Simulation summary

compound  case  theory  remark  result
native oxide of tungsten, modeled as amorphous WO₃ with 4.1 OH per nm²  reaction O-H* + hexyne → O-(hexyne·H)* (hexyne = 3-hexyne), 1.46 nm² periodic slab, gas held at 10 Pa  transition-state theory on r2SCAN+rVV10  this method missed its lab check on sticking probabilities; one patch of a glass that a learned potential made  Arrhenius activation energy of the reaction from the adsorbed state at 250 °C 0.93 eV; log10 of the attempt frequency for reaction from the adsorbed state in s⁻¹ at 250 °C 12.2; log10 of the rate constant from the adsorbed state in s⁻¹ at 250 °C 3.2; decadic logarithm of the reverse reaction rate constant, k in s⁻¹, at 250 °C -3.3; log10 of the forward turnover frequency in s⁻¹ at 250 °C, neglecting the reverse reaction -1.6
methylated amorphous SiO₂ with 2.8 × 10¹⁴ Si-CH₃/cm² and 1.4 × 10¹⁴ OH/cm² (SiOCH model)  reaction Ru(tmm)(CO)3 → Ru(tmm)(CO)2* + CO (Ru(tmm)(CO)3 = tricarbonyl(trimethylenemethane)ruthenium) at a full inhibitor layer of methanesulfonic acid (bound by MeSO3H + OH* → CH3SO3* + H2O; 0.7 per nm²), 1.45 nm² periodic slab, gas held at 10 Pa  transition-state theory on r2SCAN+rVV10  not checked against measurements; one patch of a glass that a learned potential made; the slab may have a lower form; with estimated vibrations  Arrhenius activation energy of the reaction from the adsorbed state at 250 °C 1.80 eV; log10 of the attempt frequency for reaction from the adsorbed state in s⁻¹ at 250 °C 13.1; log10 of the rate constant from the adsorbed state in s⁻¹ at 250 °C -4.3; decadic logarithm of the reverse reaction rate constant, k in s⁻¹, at 250 °C 10.9; Arrhenius-form activation energy for release of the gaseous product from the surface at 250 °C 0.18 eV; base-10 logarithm of the Arrhenius A factor for release of the gaseous product from the surface, in s⁻¹, at 250 °C 14.0
a-HfO₂ (6.7 OH/nm²)  reaction Ru(tmm)(CO)3 → Ru(tmm)(CO)2* + CO (Ru(tmm)(CO)3 = tricarbonyl(trimethylenemethane)ruthenium) at a full inhibitor layer of bis(dimethylamino)dimethylsilane (bound by SiMe2(NMe2)2 + H* → SiC4H12N* + C2H7N; 1.7 per nm²), less one molecule per cell,, 1.19 nm² periodic slab, gas held at 10 Pa  transition-state theory on r2SCAN+rVV10  not checked against measurements; a spectator ligand has slipped on or left its metal; one patch of a glass that a learned potential made; with estimated vibrations  Arrhenius activation energy of the reaction from the adsorbed state at 250 °C 1.78 eV; log10 of the attempt frequency for reaction from the adsorbed state in s⁻¹ at 250 °C 13.1; log10 of the rate constant from the adsorbed state in s⁻¹ at 250 °C -4.0; decadic logarithm of the reverse reaction rate constant, k in s⁻¹, at 250 °C 4.7; log10 of the reactive sticking coefficient at 250 °C -12.4
bare Ru(0001)  reaction [C5H6O2]H* + Hf(OtBu)4 → [C5H6O2]Hf(OtBu)3* + tBuOH (Hf(OtBu)4 = tetrakis(tert-butoxo)hafnium) at a full inhibitor layer of acetylacetone (enol) (bound by Hacac → C5H7O2* + ½ H2; 2.5 per nm²), less one molecule per cell,, 1.57 nm² cell, gas at 10 Pa  transition-state theory on rev-vdW-DF2//r2SCAN+rVV10  not checked against measurements; an unconfirmed saddle; with estimated vibrations  Arrhenius activation energy of the reaction from the adsorbed state at 250 °C 0.70 eV; log10 of the rate constant from the adsorbed state in s⁻¹ at 250 °C 5.1; decadic logarithm of the reverse reaction rate constant, k in s⁻¹, at 250 °C 10.6; log10 of the reactive sticking coefficient at 250 °C -6.7
amorphous Si₃N₄ surface with 4.3 NH₂ nm⁻² and 4.3 NH nm⁻²  reaction N-H* + Si2H6 → N-SiH2(SiH3)* + H2, 1.16 nm² periodic slab, gas held at 10 Pa  transition-state theory on rev-vdW-DF2//r2SCAN+rVV10  this method missed its lab check on sticking probabilities; a lower path may exist; its edge-sharing tetrahedra may be unusually reactive; one patch of a glass that a learned potential made; the slab has a lower form  Arrhenius activation energy of the reaction from the adsorbed state at 250 °C 1.21 eV; log10 of the rate constant from the adsorbed state in s⁻¹ at 250 °C -0.2; decadic logarithm of the reverse reaction rate constant, k in s⁻¹, at 250 °C -5.3; log10 of the reactive sticking coefficient at 250 °C -12.8
bare a-Al₂O₃  reaction [C4H12NSi]* + Hf(NMe2)4 → NMe2* + [C4H12NSi]Hf(NMe2)3* (Hf(NMe2)4 = tetrakis(dimethylamido)hafnium) at a full inhibitor layer of (dimethylamino)trimethylsilane (bound by SiMe3(NMe2) → SiC4H12N* + CH3*; 0.9 per nm²), 1.11 nm² periodic slab, gas held at 10 Pa  transition-state theory on rev-vdW-DF2//r2SCAN+rVV10  not checked against measurements; a higher saddle may lie on the way; an unconfirmed saddle; one patch of a glass that a learned potential made; with estimated vibrations  Arrhenius activation energy of the reaction from the adsorbed state at 250 °C 1.17 eV; log10 of the rate constant from the adsorbed state in s⁻¹ at 250 °C -0.5; decadic logarithm of the reverse reaction rate constant, k in s⁻¹, at 250 °C 4.6; log10 of the forward turnover frequency in s⁻¹ at 250 °C, neglecting the reverse reaction -7.3
TiN(100) (clean surface)  reaction Mo(PhEt)2 → C16H19Mo* + H* (by C-H scission, on the surface's metal atoms; Mo(PhEt)2 = bis(ethylbenzene)molybdenum) at a full inhibitor layer of trimethoxy(propyl)silane (bound by Si(nPr)(OMe)3 → SiC5H13O2* + CH3O*; 1.7 per nm²), less one molecule per cell,, 1.78 nm² periodic slab, gas held at 10 Pa  transition-state theory on r2SCAN+rVV10  not checked against measurements; an unconfirmed saddle; its electronic state is in doubt; with estimated vibrations  Arrhenius activation energy of the reaction from the adsorbed state at 250 °C 1.06 eV; log10 of the attempt frequency for reaction from the adsorbed state in s⁻¹ at 250 °C 12.8; log10 of the rate constant from the adsorbed state in s⁻¹ at 250 °C 2.6; decadic logarithm of the reverse reaction rate constant, k in s⁻¹, at 250 °C -2.5; log10 of the reactive sticking coefficient at 250 °C -7.4
bare Cu(111)  reaction Ru(EtCp)2 → C14H17Ru* + H* (by C-H scission; Ru(EtCp)2 = bis(ethylcyclopentadienyl)ruthenium) at a full inhibitor layer of hexafluoroacetylacetone (enol) (bound by Hhfac → C5HO2F6* + ½ H2; 2.7 per nm²), 1.48 nm² cell, gas at 10 Pa  transition-state theory on rev-vdW-DF2//r2SCAN+rVV10  not checked against measurements; the inhibitors move aside, over an unknown barrier; with estimated vibrations  Arrhenius activation energy of the reaction from the adsorbed state at 250 °C 1.43 eV; log10 of the rate constant from the adsorbed state in s⁻¹ at 250 °C 0.1; decadic logarithm of the reverse reaction rate constant, k in s⁻¹, at 250 °C 8.6; log10 of the reactive sticking coefficient at 250 °C -15.0
Pt(111) (clean surface)  reaction Ru(tmm)(CO)3 → Ru(tmm)(CO)2* + CO* (Ru(tmm)(CO)3 = tricarbonyl(trimethylenemethane)ruthenium) at a full inhibitor layer of butanethiol (bound by BuSH → C4H9S* + ½ H2; 5.4 per nm²), 1.67 nm² periodic slab, gas held at 10 Pa  transition-state theory on r2SCAN+rVV10  not checked against measurements; from a constrained structure, not a true saddle; with estimated vibrations  Arrhenius activation energy of the reaction from the adsorbed state at 250 °C 3.70 eV; log10 of the attempt frequency for reaction from the adsorbed state in s⁻¹ at 250 °C 11.8; log10 of the rate constant from the adsorbed state in s⁻¹ at 250 °C -23.8; log10 of the reactive sticking coefficient at 250 °C -38.3
Si(100)-p(2×2) (bare surface, buckled dimers)  reaction SiHCl3 → SiHCl2* + Cl*, 1.18 nm² periodic slab, gas held at 10 Pa  transition-state theory on HSE06-D3(BJ)//r2SCAN+rVV10  r2SCAN+rVV10 missed its lab check on sticking probabilities; a lower path may exist  Arrhenius activation energy of the reaction from the adsorbed state at 250 °C 0.16 eV; log10 of the rate constant from the adsorbed state in s⁻¹ at 250 °C 10.2; decadic logarithm of the reverse reaction rate constant, k in s⁻¹, at 250 °C -8.9; log10 of the reactive sticking coefficient at 250 °C -0.8
amorphous TiO2 with 4.1 OH per nm²  reaction O-H* + TiCl4 → O-TiCl3* + HCl at a full inhibitor layer of aniline (bound by aniline + OH* → C6H6N* + H2O; 2.7 per nm²), 1.46 nm² cell, gas at 10 Pa  transition-state theory on rev-vdW-DF2//r2SCAN+rVV10  not checked against measurements; one patch of a glass that a learned potential made; with estimated vibrations  Arrhenius activation energy of the reaction from the adsorbed state at 250 °C 0.73 eV; log10 of the rate constant from the adsorbed state in s⁻¹ at 250 °C 6.0; log10 of the reactive sticking coefficient at 250 °C 0.0
W(110) (clean surface)  reaction Hf(NMe2)4 → C8H23HfN4* + H* (by C-H scission; Hf(NMe2)4 = tetrakis(dimethylamido)hafnium) at a full inhibitor layer of 1,2-ethanedithiol (bound by ethanedithiol → C2H4* + 2 S* + H2; 2.0 per nm²), 1.48 nm² periodic slab, gas held at 10 Pa  transition-state theory on rev-vdW-DF2//r2SCAN+rVV10  not checked against measurements; the inhibitors move aside, over an unknown barrier; with estimated vibrations  Arrhenius activation energy of the reaction from the adsorbed state at 250 °C 0.36 eV; log10 of the rate constant from the adsorbed state in s⁻¹ at 250 °C 9.6; decadic logarithm of the reverse reaction rate constant, k in s⁻¹, at 250 °C 7.7; log10 of the reactive sticking coefficient at 250 °C -5.1
amorphous Ta2O5 with 4.7 OH per nm², carrying the product of O-H* + MoF6 → O-MoF5* + HF  reaction MoF5* + H2 → MoHF4* + HF, 1.27 nm² cell, gas at 10 Pa  transition-state theory on optB88-vdW//r2SCAN+rVV10  not checked against measurements; a lower path may exist; one patch of a glass that a learned potential made; the precursor's own reaction is doubtful; the slab has a lower form  Arrhenius activation energy of the reaction from the adsorbed state at 250 °C 1.48 eV; log10 of the rate constant from the adsorbed state in s⁻¹ at 250 °C -4.4; decadic logarithm of the reverse reaction rate constant, k in s⁻¹, at 250 °C 9.9; log10 of the reactive sticking coefficient at 250 °C -17.2
bare Mo(110)  reaction [C4H9S]* + HfCl4 → Cl* + [C4H9S]HfCl3 at a full inhibitor layer of butanethiol (bound by BuSH → C4H9S* + ½ H2; 5.9 per nm²), 1.54 nm² cell, gas at 10 Pa  transition-state theory on rev-vdW-DF2//r2SCAN+rVV10  not checked against measurements; from a constrained structure, not a true saddle; the top may be a constrained point on the way into the layer; with estimated vibrations  Arrhenius activation energy of the reaction from the adsorbed state at 250 °C 3.32 eV; log10 of the rate constant from the adsorbed state in s⁻¹ at 250 °C -19.9; log10 of the reactive sticking coefficient at 250 °C -34.7
hydroxylated monoclinic ZrO2(-111), with 4.5 bridging OH per nm²  reaction [C4H10O3P]H* + MoCl5 → [C4H10O3P]MoCl4* + HCl at a full inhibitor layer of butylphosphonic acid (bound by BuPO3H2 + OH* → PC4H10O3* + H2O; 4.5 per nm²), less one molecule per cell,, 1.33 nm² cell, gas at 10 Pa  transition-state theory on optB88-vdW//r2SCAN+rVV10  not checked against measurements; an unconfirmed saddle; the reference layer relaxed to a lower form; with estimated vibrations  Arrhenius activation energy of the reaction from the adsorbed state at 400 °C 0.78 eV; log10 of the rate constant from the adsorbed state in s⁻¹ at 400 °C 6.2; log10 of the reactive sticking coefficient at 400 °C -4.6